Computed values

Cu1 Na1 Pu1 S3 in Cmcm, orthorhombic by r2SCAN meta-GGA → electron effective mass along a 4.2 m₀, effective mass of electrons along the crystallographic c axis 5.9 m₀
Al1 Nd3 S6 in Cmc2_1, orthorhombic by r²SCAN+rVV10 → electron effective mass along a 0.35 m₀, b-axis electron effective mass 1.6 m₀, effective mass of electrons along the crystallographic c axis 2.9 m₀
K4 S7 V2 in C2/m, monoclinic by r²SCAN+rVV10 → me* (25° from c*) 1.5 m₀, b-axis electron effective mass 3.8 m₀, effective mass mn* for electrons 5° away from [10−1] 11 m₀
Rb3CmSb2O6 in P-3m1, trigonal by r2SCAN meta-GGA → mn* parallel to the (001) plane 0.77 m₀, effective mass of electrons along the crystallographic c axis 1.4 m₀